B2GP-PLYP-D3(BJ)//ωB97X-D3(BJ) predicts that the gas-phase dissociation GeH3(NEt2) → GeH2(NEt2) + H (remark: not checked against measurements) has a bond dissociation energy at 0 K of 3.27 eV.
transition-state theory on HSE06-D3(BJ)//r2SCAN+rVV10 predicts that the etch step (*N)2SiF2 + FNO(g) → (*N)SiF3 + *N(NO) (FNO breaking the Si-N back bond; once the site has reacted with 1 HF; the site also has a dative bond to *NH2) on β-phase Si3N4(0001) with mixed surface termination, 6.0 NH2 plus 6.0 NH per nm² (1.50 nm^2 surface supercell) (remark: r2SCAN+rVV10 missed its lab check on barriers; a lower path may exist) has a log10 of the rate in s⁻¹ at which a free site reacts over the barrier with the gas at 1 Torr, 25 °C of -6.3, a log10 of the rate in s⁻¹ at which a free site reacts over the barrier with the gas at 1 Torr, 250 °C of -3.7, a log10 of the rate in s⁻¹ at which a free site reacts over the barrier with the gas at 1 Torr, 600 °C of -2.1, a log10 k (k in s⁻¹) at 25 °C, starting from the adsorbed state of -0.3, a log10 k (k in s⁻¹) at 250 °C, starting from the adsorbed state of 4.2 and a log10 k (k in s⁻¹) at 600 °C, starting from the adsorbed state of 6.7.
r2SCAN-D4//ωB97X-D3(BJ) gives dissociative electron ionisation of an isolated PtH2 molecule into PtH⁺, atomic hydrogen and 2 outgoing electrons (remark: not checked against measurements) a reaction threshold energy from thermochemistry at 0 K of 12.66 eV.
DFT-HSE06 predicts that a H_{i}-V_{As} pair in zinc-blende gallium monoarsenide (energetically preferred configuration in each charge state) has a Fermi level above EV at which the stable charge state changes between +2 and 0, for a hydrostatic volume change of -1.5% of 0.526 eV, a Fermi level above EV at which the stable charge state changes between +2 and 0, for a hydrostatic volume change of +1.5% of 0.676 eV, a thermodynamic transition level +2/0 above the valence band edge for +2% biaxial strain on (001), in the most stable defect orientation of 0.530 eV, a (+2/0) charge transition level above the VBM at -1% strain under uniaxial stress along [110], most favorable defect orientation of 0.462 eV and a (+2/0) charge transition level above the VBM at +1% strain under uniaxial stress along [110], most favorable defect orientation of 0.578 eV.
PW6B95-D3(BJ)//ωB97X-D3(BJ) predicts that the ligand redistribution MoOCl3(g) + SiH(CH3)3(g) → MoH(O)Cl2(g) + SiCl(CH3)3(g) (remark: not checked against measurements) has an enthalpy of reaction at 298 K of -22.3 kJ mol⁻¹.
DFT-PBEsol gives the close-packed A-step edge (square microfacet) on the (111) face of nickel disilicide (C1 (fluorite) structure, non-reconstructed stepped (223) surface, whole Si-Ni-Si sandwich outermost, one-layer steps between 15.4 Å terraces, energetically second most favourable edge in PBEsol halfway between the chemical potential limits, edge coordination down to 5 at Si, surplus of 1 Si per step period over crystal and terraces, for the Si of coordination number 5 within a radius of 2.80 Å) an outward displacement from the bulk position normal to the vicinal surface of -0.29 Å and an average bond length change relative to bulk of -3.0 %.
ωB97X-D3(BJ) predicts that gaseous GaH2(NMe3)⁻ (singlet, anion of: dihydrido(trimethylamine)gallium) has an E_ZPE of 3.613 eV.
B2GP-PLYP-D3(BJ)//ωB97X-D3(BJ) predicts that the gas-phase dissociative ionization e⁻ + Ni(CO)2(CNMe) → Ni(CO)2 + CNMe⁺ + 2 e⁻ (CNMe: methyl isocyanide) (remark: not checked against measurements) has a reaction threshold energy from thermochemistry at 0 K of 13.20 eV.
rev-vdW-DF2 predicts that the elementary step MoI4(ads) + Si(ads) → MoI3(ads) + SiI(ads) on tetragonal MoSi2(112) with Si termination (remark: this method puts whole depositions too far uphill; the surface itself rearranges) has a reaction energy with each species adsorbed separately of -1.37 eV.
r2SCAN+rVV10 on r2SCAN geometries predicts that one Bi interstitial in FSG (SiOF) with 7% F (EF = E_CBM − Eg/2) (remark: not checked against measurements; the glass is a bond-switching model) has a lowest-energy charge state of 0.00 e.
ωB97X-D3(BJ) gives gaseous BS (name: boron monosulfide) a q_Hirshfeld(B) of 0.14 e, a q_Hirshfeld(S) of -0.14 e, a Hirshfeld spin density on B of 0.94 and a Hirshfeld spin density on S of 0.06.
ωB97M-V//ωB97X-D3(BJ) gives the gas-phase dissociation OsMe4⁻ → OsMe3 + CH3⁻ (remark: not checked against measurements) an energy change on dissociation at 0 K of 3.18 eV.
r2SCAN+rVV10 predicts that a rearranged form of amorphous HfO2 with F, after adsorbing 1.7 HF per nm² (1.20 nm² cell) (remark: a rebuilt layer, which a real surface needn't reach; one patch of a glass that a learned potential made) has a valence-band maximum (VBM) of the upper half-slab on the absolute vacuum scale of -7.06 eV and an E_LUMO − E_vac for the upper half of the slab of -2.71 eV.
DFT-r2SCAN gives a freestanding 0.67-nm-thick (010)-oriented thin film of nickel monosilicide [Pnma, orthorhombic] (4 layers of atoms, upper face decorated with ordered nitrogen adatoms at an areal density of 3.5 nm⁻²) a vertical distance of nitrogen above the slab's uppermost atom of 0.39 Å, a shortest N–Si adsorbate–substrate distance of 1.73 Å and a shortest N–Ni adsorbate–substrate distance of 2.06 Å.
rev-vdW-DF2 gives CH2NC adsorbed on Ni(111) a net adsorbate charge (Bader partitioning of the electron density) of -0.29 e, an adsorption-induced work function shift Δφ for a surface area of 0.85 nm² per adsorbate of -0.72 eV and an upper end of the adsorbate's harmonic vibrational spectrum of 3097 1/cm.
HSE06 on r2SCAN geometries predicts that an O atom (bonded to 2 In and 2 Zn; 3.42 Å from the defect) at interstitial H (charge -1; as a hydroxyl; nearest metals In at 2.6 Å, Zn at 2.7 Å, In at 2.8 Å, Zn at 2.8 Å and Zn at 2.9 Å) in amorphous ternary oxide containing indium and zinc in a mole ratio of 1 to 2 (remark: such values missed their lab check; a learned potential made the glass; metals trap two of the electrons, and in HSE06 such forms are almost never as stable as charge +1; includes a lasting rearrangement of the glass) has a ¹⁷O NMR quadrupolar coupling parameter C_Q of 2.08 MHz.